First-principles data

detailed balance with unit sticking on optB88-vdW//rev-vdW-DF2 run on AlCl2F on the Al-terminated (110) surface of D0₂₃ ZrAl3 (remark: the same calculation in rev-vdW-DF2 missed its lab check on binding energies) finished: log10 of the desorption rate constant in s⁻¹ at 200 °C = -6.7, log10 of the desorption rate constant in s⁻¹ at 300 °C = -2.6, log10 of the desorption rate constant in s⁻¹ at 400 °C = 0.3